First-principles data

| crystal | symmetry | system | theory | remark | vertical emission energy if radiative (hole capture at charge -1) [eV] |
|---|---|---|---|---|---|
| monoclinic HfO2 | P21/c | S on O's site, on the O site with 3 Hf neighbours at a mean 2.08 Å, net spin 0 μB at charge 0 and 1 μB at charge -1 | DD-r2SCAN | the host also self-traps holes; such values missed their lab check | 5.12 |